{"formula": "reactant complex of the gas-phase abstraction Mo((CH3)3CN)2(N(CH3)2)2 + CH3 → Mo(CH3C(CH2)(CH3)N)((CH3)3CN)(N(CH3)2)2 + CH4", "case": "doublet state", "xc": "PBE0-D3(BJ)//ωB97X-D3(BJ)", "remark": "not checked against measurements", "ΔH(298 K) relative to separated reactants [kJ mol⁻¹]": -9.9}
{"formula": "a (101) superlattice of rutile TiO2 and ZrO2", "case": "2 and 2 cation planes in turn, stress-free, space group P21/c, the ideal rutile cell's axes", "xc": "LDA", "remark": "the same calculation in r2SCAN+rVV10 missed its lab check; undoped rutile TiO2 comes out much too soft", "soft-mode frequency along the a axis [cm-1]": 186, "b-axis soft-mode frequency [cm-1]": 82, "soft-mode wavenumber along c [cm-1]": 88, "Δε_soft/ε_ion along a": 0.82, "relative weight of the soft mode in the phonon part of the permittivity (E ∥ b)": 0.30, "soft-mode dielectric strength normalised to the sum over all polar phonons (E ∥ c)": 0.16}
{"formula": "monoclinic HfO2", "sg": "P21/c", "case": "La on Hf's site next to Si on Hf's site, charge 0, spin 1/2, about C1 symmetry, nucleus: Hf with 7 O at 2.01 to 2.33 Å, 2.11 Å from the atom with the most spin", "xc": "PBEsol on HSE06 geometries", "remark": "a lower, rearranged state exists", "atomic spin population (Voronoi partitioning) [electrons]": -0.001}
{"formula": "bixbyite yttrium oxide", "case": "Ge_Y–Ge_Y, q = -1, S = 1/2, 6-fold and 6-fold coordinated Y sites with mean O–Y distances of 2.28 and 2.28 Å, approximate C1 symmetry", "xc": "HSE06", "remark": "this charge is never the stable one", "summed spin population Σρ(Ge) [electrons]": 0.50, "summed spin population Σρ(O) [electrons]": 0.48, "summed spin population Σρ(Y) [electrons]": 0.02}
{"formula": "gas-phase dissociative electron attachment e⁻ + SbH(iPr)2 → Sb(iPr)2 + H⁻", "xc": "CCSD(T)//ωB97X-D3(BJ)", "remark": "not checked against measurements", "thermochemical threshold at 0 K [eV]": 2.10}
{"formula": "single Mg adatom at an A step (with a square microfacet) of Hf(0001)", "xc": "transition-state theory on PBEsol", "remark": "the same calculation in r2SCAN+rVV10 missed its lab check on barriers; the prefactor is assumed, and may be tenfold off", "step-edge exchange rate per path for adatom descent at 25 °C [s⁻¹]": 2.1e-06, "step-edge exchange rate per path for adatom descent at 100 °C [s⁻¹]": 0.0091, "step-edge exchange rate per path for adatom descent at 250 °C [s⁻¹]": 130, "step-edge exchange rate per path for adatom descent at 400 °C [s⁻¹]": 26000}
{"formula": "non-crystalline SiO₂ with 1 mol of OH per 6 mol of Si (simulation cell Si₃₆O₇₅H₆)", "case": "one Cl2 molecule, at the migration bottleneck of one glass model, centred 2.2 Å from the nearest atom before gas insertion, tightest contact 2.75 Å from guest Cl to host H", "xc": "PBE0-D3(BJ) on r2SCAN+rVV10 geometries", "remark": "not checked against measurements; the glass is a bond-switching model", "permeation barrier (highest point on the lowest-barrier path through the glass, relative to the free gas) [eV]": 0.69, "energy barrier for diffusion along the easiest path through the glass (highest point minus lowest-energy site) [eV]": 1.23}
{"formula": "Ag dopant at the coincident-lattice interphase boundary between Ru(0001) and body-centred cubic Ta(110)", "case": "Γ = 1/0.76 atoms/nm², 6:5 interface supercell, twisted by 19.5°, Ta lattice strained 0.2% and -1.8%", "xc": "PBEsol", "remark": "not checked against measurements; an idealized interface, with no sites tried inside the Ta", "E_seg at the most favorable segregation site, relative to a substitutional site in bulk Ru (negative if bound) [eV]": -0.66}
{"formula": "normal Si–N bond at the polar-face nitrided SiO₂/4H-SiC interfaces", "case": "0.3 Å into the amorphous SiO2 from interface 1, the Si face, (0001), of 4H-SiC against nitrided SiO2, total charge 0, reaction: among the atoms of Si-N + HCl, a step that breaks Si-C and Cl-H and forms Si-Cl, Si-C and N-H", "xc": "r2SCAN", "remark": "one path at one site in one model; a more direct path may be much lower; more than one step, with one saddle converged; not checked against measurements", "transition-state energy, E_TS, with the bare neutral site and HCl in the gas phase as the energy zero [eV]": 2.24}
{"formula": "ordered Hf₀.₅Zr₀.₅O₂", "sg": "Cmmm", "case": "point defect Rh_Zr", "xc": "r2SCAN with HSE06 band edges", "ZPL (e⁻ capture at q = 0) [eV]": 3.40, "relaxation energy for electron capture in charge state 0 [eV]": 0.78, "average phonon energy for electron capture in charge state 0 [meV]": 78, "lower limit on the Huang–Rhys factor for electron capture by a center of charge 0": 10.0, "classical nonradiative multiphonon (NMP) barrier for electron capture in charge state 0 [eV]": 2.20, "emission FWHM at 300 K for electron capture in charge state 0 [eV]": 0.61}
{"formula": "clean (0001) surface of ruthenium", "case": "band of the C-H stretch of CH3 bonded to N (the 5th highest in wavenumber of 7 such; 2 modes per cell) at the reacting site after the step Ta(NMe2)5 → Ta(NMe2)4* + NMe2*, in-plane cell area of 1.0 nm²", "xc": "PBEsol", "remark": "such values missed their lab check in r2SCAN+rVV10; another conformer than in r2SCAN+rVV10; the product may have lower forms", "intensity-weighted band center in the harmonic approximation [cm-1]": 2796}
{"formula": "alpha-alumina", "sg": "R3̄c", "case": "Ge_Al–V_O, net magnetization 1 μB (q = 0), 0 μB (q = -1)", "xc": "DD-r2SCAN", "remark": "such barriers missed their lab check, and real ones can be far lower", "classical activation energy for electron capture at charge 0, from the CC diagram [eV]": 0.49, "E_b (Marcus), electron capture, q = 0 [eV]": 0.41}
{"formula": "near-interface oxygen vacancy in the a-Al₂O₃/ZnO(112̄0) stack", "case": "in the ZnO, 0.6 Å away from interface 2, site bonded to 1 aluminum and 3 zinc atoms", "xc": "TASK", "remark": "one site in one model; shallow levels aren't counted", "lowest-energy charge state with the Fermi level at the ZnO valence band edge [e]": 2, "stable charge state at the CBM of ZnO [e]": 0.00}
{"formula": "a-InGaZnO₄ model prepared by cooling at 3 K/ps", "case": "O atom (neighbours Ga at 1.84 Å (which has 4 O), Ga at 1.85 Å (4 O), Zn at 2.06 Å (5 O); H at 2.27 Å; 2.27 Å from the defect) at an O vacancy with one H 2.9 Å away (charge -1; as H on metal; the missing O was bonded to 3 In; the metals nearest to the vacant site are In at 1.9 Å, In at 1.9 Å, In at 2.0 Å, Zn at 2.9 Å and Ga at 3.5 Å)", "xc": "LAK ΔSCF on r2SCAN geometries", "remark": "not checked against measurements; a learned potential made the glass; metals trap two of the electrons, and in HSE06 such forms are almost never as stable as charge +1; includes a lasting rearrangement of the glass; without the cell's charged background, about 0.2 eV higher per unit of positive charge", "O 1s XPS binding energy shift vs. the mean over O atoms in the defect-free film [eV]": -0.10}
{"formula": "gaseous Ba(C14H23)2(thf) (C14H23 has SMILES CC(C)c1cc(C(C)C)c(C(C)C)[cH-]1)", "case": "from the crystalline phase in C2/c with Z_prim = 2, hypothetical structure borrowing the Sr analogue's packing", "xc": "rev-vdW-DF2", "lowest vibrational frequency in the harmonic approximation [cm-1]": 13}
{"formula": "V_N–Bi_B pair in isolated 1L h-BN", "xc": "r2SCAN+rVV10", "remark": "the conduction band edge is a weakly bound state; such values missed their lab check", "E_CBM - E(+1/0) [eV]": 3.99, "E_CBM - E(0/-1) [eV]": 1.88}
{"formula": "reaction Al(dmap)(CH3)2* → Al(CH3)2* + dmap* on Cu(111)", "case": "dmap: 1-dimethylamino-2-propoxide", "xc": "RPBE//rev-vdW-DF2", "remark": "DFT didn't follow the whole path; the reactant is unbound in this method, so this means little", "activation energy from the adsorbed reactant [eV]": 1.56}
{"formula": "parallel bilayer of GaSe-type AlS in AbbA BccB stacking", "case": "stacking listed bottom to top, anions in uppercase", "xc": "rev-vdW-DF2 with spin-orbit coupling", "remark": "not checked against measurements", "valence band edge E_v relative to the upper vacuum level (at fractional position 0.27 along the line from Γ to K) [eV]": -6.199, "layer 1 contribution to the VBM (layers counted from the bottom) [%]": 51, "layer 2 contribution to the VBM (layers counted from the bottom) [%]": 49, "M-valley conduction band edge E_c relative to the vacuum level on the upper side [eV]": -4.372, "fraction of the CBM probability density in layer 1 from the bottom [%]": 40, "fraction of the CBM probability density in layer 2 from the bottom [%]": 60}
{"formula": "fluorosilicate glass (SiOF) with 7 atomic percent fluorine (model composition Si₃₆F₈O₆₈)", "case": "reaction Si-O + HBr → Si-Br + H-O of one molecule with one Si-O bond, at one Si–O bond (1.62 Å) chosen for its low-lying transition state, where the attacked Si has 1 F and 3 O neighbors and the leaving O has 2 Si neighbors and a bond angle of 133°", "xc": "r2SCAN+rVV10", "remark": "not checked against measurements; the glass is a bond-switching model", "relative energy ΔE of the reactant complex (free gas + empty glass = 0) [eV]": -0.38}
{"formula": "orthorhombic nickel monosilicide", "sg": "Pnma", "case": "V randomly substituted for Ni, 24% of Ni sites or 12.0 defects per 100 total sites, initial magnetic moments parallel", "xc": "PBEsol", "remark": "a cell changed shape, which a film might not allow", "typical d_NN(V–V) [Å]": 2.60, "typical shortest V–Ni distance for each V atom [Å]": 2.69, "typical shortest V–Si distance for each V atom [Å]": 2.38, "typical d_NN(Ni–Ni) [Å]": 2.68, "typical shortest Ni–Si distance for each Ni atom [Å]": 2.29, "typical d_NN(Si–Si) [Å]": 2.55}
{"formula": "the product complex of the gas-phase protolysis Rh(MeCp)(chd) + PH3 → Rh(PH2)(chd) + MeCpH", "case": "singlet; MeCpH: 1-methylcyclopentadiene, chd: 1,3-cyclohexadiene", "xc": "ωB97X-D3(BJ)", "d(H–C) for the bond formed by the reaction [Å]": 1.10, "Mayer bond order of the H–C bond formed in the reaction": 0.94}
{"formula": "NiAl", "sg": "Pm-3m", "case": "in shear on (110) along [1-10], other stresses relaxed", "xc": "r2SCAN", "initial shear modulus [GPa]": 42}
{"formula": "reaction Sc(CH3NCH2)* → Sc* + CH3NCH2* on Sc/Si-terminated ScSi(010) (axes c < a < b)", "xc": "harmonic transition-state theory on optB88-vdW//rev-vdW-DF2", "remark": "the same calculation in rev-vdW-DF2 missed its lab check on barriers", "log10(k_1/s⁻¹), forward step, T = 200 °C": -5.4, "log10(k_1/s⁻¹), forward step, T = 300 °C": -2.1, "log10(k_1/s⁻¹), forward step, T = 400 °C": 0.2, "common logarithm of the rate constant of the back reaction in s⁻¹ per site, at 300 °C and unit coverages": 10.8}
{"formula": "EtOH adsorbed on AlN(0001), with three F for every four top Al atoms", "case": "coverage 1.00 × 10¹⁴ cm⁻², molecular state", "xc": "RPBE-D3//r2SCAN+rVV10", "remark": "not checked against measurements; the slab has an unscreened polarization field; a bond of the surface opens", "adsorption energy, defined as E(adsorbate/surface) − E(surface) − E(free adsorbate) [eV]": -2.29}
{"formula": "bare Ir(111)", "case": "reaction CoCp2 → Co(C5H5)* + C5H5* (dissociative adsorption), 1.02 nm² cell", "xc": "rev-vdW-DF2//r2SCAN+rVV10", "remark": "r2SCAN+rVV10 missed its lab check on barriers; a higher saddle may lie on the way; its electronic state is in doubt; the saddle covers only a later part of the step; the saddle covers only part of the step; the saddle may be that of another motion", "ΔE‡_rev [eV]": 2.76}
{"formula": "Ta-site Nb in amorphous Ta₇₅Si₂₅", "case": "mean of the per-site values", "xc": "RPBE on r2SCAN geometries", "remark": "not checked against measurements; a learned potential made the glass; sites were chosen for an easy hop of the host's atom", "defect-pair binding energy with a neighbouring V_Ta (positive: attractive, negative: repulsive) [eV]": 0.04, "migration barrier into a neighboring Ta vacancy [eV]": 0.50, "Q − Q_self for the vacancy hop, with Ta as the self-diffusing atom (barrier difference less binding) [eV]": -0.12}
{"formula": "bulk solid phase of ZrF₄", "sg": "C2/c", "case": "etch reaction ZrF4(s) + N2H4(g) → ZrF4(N2H4)(g)", "xc": "RPBE//r2SCAN+rVV10", "remark": "only r2SCAN+rVV10 has a lab check's verdict", "total reaction energy per atom removed [eV]": -0.28}
{"formula": "α-phase Ga₂O₃ (space group R-3c) with 3.12% of the Ga atoms replaced by Hf (1.3×10²¹ cm⁻³)", "case": "periodic dopants in the neutral charge state, lattice vectors of the r2SCAN-relaxed undoped host, spin-orbit effects omitted", "xc": "TASK on r2SCAN geometries", "remark": "not checked against measurements", "cell volume times rms matrix element of the dopant potential between conduction states separated by 0.70 Å⁻¹ and lying 1.31 eV from the band edge [eV Å³]": 38}
{"formula": "α-cristobalite SiO2(101) with 4.9 single silanols per nm²", "case": "band of the symmetric Si-C stretch of CH3 bonded to Si (mixed with the symmetric Si-O stretch of O bonded to two Si; one mode per cell) at the reacting site before the step O-SiMe3* + Sn(NMe2)4 → O-Sn(NMe2)3* + SiMe3(NMe2) (earlier: SiMe3(NMe2) binds at O-H and loses NMe2 as HNMe2), 1.6 nm² cell", "xc": "r2SCAN+rVV10", "remark": "such values missed their lab check in r2SCAN+rVV10; less sure, as it couples to atoms that were held", "wave number (harmonic) [cm-1]": 600, "ω_harm (D in place of H) [cm-1]": 545}
{"formula": "a single Ti adatom at a close-packed step of Ni(100)", "xc": "r2SCAN+rVV10", "E(step foot) − E(terrace) [eV]": -0.441}
{"formula": "amorphous oxide with a metal composition of In:Ga:Zn = 2:1:3", "case": "O atom (bonded to 1 In and 3 Zn; 2.51 Å from the defect) at an O vacancy holding one H (charge -1; as H on metal; the missing O was bonded to 1 In and 2 Zn; nearest metals Zn at 1.2 Å, In at 1.8 Å, Zn at 2.0 Å, Zn at 3.2 Å and Zn at 3.3 Å)", "xc": "LAK on r2SCAN geometries", "remark": "such values missed their lab check; a learned potential made the glass; it may ionize in a larger cell; metals trap two of the electrons, and in HSE06 such forms are almost never as stable as charge +1", "¹⁷O quadrupole coupling constant (C_Q) [MHz]": 3.09}
{"formula": "bond scission of adsorbed HCO that gives CO* and H* on rhodium (100)", "xc": "harmonic transition-state theory on optB88-vdW//rev-vdW-DF2", "remark": "the same calculation in rev-vdW-DF2 missed its lab check on barriers", "log10(k_1/s⁻¹), forward step, T = 200 °C": 8.7, "log10(k_1/s⁻¹), forward step, T = 300 °C": 9.6, "log10(k_1/s⁻¹), forward step, T = 400 °C": 10.2, "common logarithm of the rate constant of the back reaction in s⁻¹ per site, at 300 °C and unit coverages": 1.6}